[DFT (r2SCAN)] Al8Co16Mn7Y [Fm-3m]: shear modulus = 101 GPa, E-modulus = 252 GPa
[DFT (r2SCAN)] AsKS2Zr2 [P-3m1]: E_form = -1.62 eV/atom
[DFT (r2SCAN)] 6H-BaO3Ti, (10-12) surface plane: surface energy per unit area = 1.30 J/m2
[hybrid DFT (HSE06)] CdSe3Th [Cmcm]: computed lowest direct bandgap = 1.71 eV, computed E_gap with SO coupling = 1.62 eV
[DFT (r2SCAN)] Ni8Ru [I4/mmm]: shear modulus = 107 GPa, E-modulus = 276 GPa
[r2SCAN+rVV10] W3Mo3Te8 [R3]: bulk modulus K = 43 GPa
[DFT (r2SCAN)] Ga2Pt4Rh [Ibam]: net spin moment = 0.00 μ_B/atom
[DFT (r2SCAN)] TaNb2C2 [R-3m], (01-15) surface: r2SCAN-calculated energy of nondissociative adsorption of H2O = -0.77 eV
[DD-RSH-CAM with spin-orbit coupling] Ag4Ge2HgS7 [Cc]: computed band gap Eg = 2.02 eV
[DFT (r2SCAN)] O6ScTi2V [R-3]: volumetric mass density = 4.46 g cm⁻³, E_coh = 6.74 eV/atom
[DFT (r2SCAN)] N3Sc2Ti [P-3m1]: volumetric mass density = 4.68 g cm⁻³, formation energy ΔEcp relative to the most competing phases = 1 meV per atom, E_coh = 6.62 eV/atom, total DOS at the Fermi energy = 0.22 per eV per atom
[hybrid DFT (HSE06)] Lu3Mg2GaGe2O12 [I41/a]: computed lowest direct bandgap = 5.00 eV
[DFT (r2SCAN)] Be2PI [I-42d]: shear modulus = 38 GPa, E-modulus = 92 GPa
[DFT (r2SCAN)] CuO4Tc [C2/m]: V/N = 13.3 A^3/atom
[r2SCAN+rVV10] Al2SeTe2 [Cc]: volumetric mass density = 4.12 g cm⁻³, formation energy ΔEcp relative to the most competing phases = 13 meV per atom, E_coh = 3.71 eV/atom
[r2SCAN+rVV10] Sn [P6/mmm]: volumetric mass density = 7.29 g cm⁻³, formation energy ΔEcp relative to the most competing phases = 79 meV per atom, E_coh = 3.39 eV/atom, total DOS at the Fermi energy = 0.46 per eV per atom [observed: Sn (tetragonal, I41/amd): cohesive energy 3.14 eV per atom; Sn (β (white), I41/amd): density 7.31 g/cm³ (293 K)]
[the study of doping limits (r2SCAN+rVV10, against HSE06's band edges)] LiNbSeS [R3m]: n-type doping limit below the conduction band minimum = 0.62 eV, p-type doping limit relative to the valence band maximum = -1.19 eV
[r2SCAN with spin-orbit coupling] ordered Mg0.5Hg0.5In2Se4 [F-43m], temperature: 300, doping: 20: power factor S²σ at optimal electron doping at 300 K for a relaxation time of 10 fs = 0.9 μW/(cm K²), (S²σ)_max for electron doping along the highest-PF axis (CRTA, τ = 10 fs, T = 300 K) = 0.9 μW/(cm K²), inertial (conductivity) effective mass at 300 K with 10²⁰ holes/cm³ = 1.75 m₀, p-type PF_max (300 K, τ = 10 fs) = 18.6 μW/(cm K²), p-type PF_max (best axis, 300 K, τ = 10 fs) = 18.6 μW/(cm K²)
[hybrid DFT (HSE06)] Mn6O8Ti [Fm-3m]: E_form = -2.15 eV/atom
[DFT (PBEsol)] Ge2Ni2Sr [I4/mmm], (102) surface plane, without spin polarization: surface energy per unit area = 1.11 J/m2
[DFT (r2SCAN)] half-Heusler GaPtTa, neutral Pt vacancy (V_Pt), under platinum-rich conditions: energy of formation = 4.74 eV
[DFT (r2SCAN)] GaIr9Si3Zn5 [P3m1]: net spin moment = 0.00 μ_B/atom
[DFT (r2SCAN)] F18Ga3K4Li3Tl2 [P-3m1], (0001) surface plane (remark: may be polar): surface energy per unit area = 0.75 J/m2
[DFT (r2SCAN)] IrCuGa2 [Fm-3m]: V/N = 13.7 A^3/atom
[DFT (r2SCAN)] CoCr3N4 [P4/mmm]: maximum magnetic moment on an individual atom = 2.28 Bohr magnetons, μ0M = 0.00 T, unsigned degree of spin polarisation at EF = 0.00 %, energy by which FM order is favored over the best competing order = -84.2 meV per magnetic atom
[DFT (r2SCAN)] Ca7GeSb16Zn16 [C2/m], (121) surface plane: surface energy per unit area = 0.47 J/m2
[hybrid DFT (HSE06)] PbSnSe2 [Amm2]: computed band gap Eg = 0.84 eV
[r2SCAN+rVV10] antiperovskite Rb3AuO [Pm-3m]: E_form = -0.74 eV/atom
[DFT (r2SCAN)] C3Mo2Ta [P-62m]: bulk modulus K = 342 GPa
[DFT (r2SCAN)] InN2Ta [Pbca]: net spin moment = 0.00 μ_B/atom
[r2SCAN+rVV10] As2Ba4Te [Cc]: computed band gap Eg = 1.44 eV
[r2SCAN+rVV10] ordered In0.5Ga0.5N [Pna21]: volumetric mass density = 6.68 g cm⁻³, formation energy ΔEcp relative to the most competing phases = 14 meV per atom, E_coh = 4.24 eV/atom